Calculated properties

reaction SiH₃N(CH₃)₂* → N(CH₃)₂* + SiH₃* on Si-terminated tetragonal WSi₂(112) precovered with 6.4 Br per nm², surface cell area 1.24 nm² by rev-vdW-DF2 (remark: the layer has a lower arrangement that the search missed; the surface itself rearranges) -> breaking N-Si bond distance at the TS 2.35 Å, imaginary frequency of the transition state (magnitude, rigid slab) 85 cm-1, net Bader charge of the adsorbate at the transition state -0.48 e, E_ZPE(TS) − E_ZPE(IS) 0.04 eV
reaction SiH3N(CH3)2* → N(CH3)2* + SiH3* on Ni/Si-terminated NiSi(111) precovered with 3.5 N(CH3)2 per nm², surface cell area 1.16 nm² by rev-vdW-DF2 (remark: the barrier may be far too high, as the path may not begin at the reactant's lowest pose; the layer rearranges into a higher form than its reference, and a lower one may exist; getting through the layer probably has a higher barrier) -> breaking N-Si bond distance at the TS 2.67 Å, imaginary frequency of the transition state (magnitude, rigid slab) 81 cm-1, net Bader charge of the adsorbate at the transition state -0.81 e, E_ZPE(TS) − E_ZPE(IS) 0.01 eV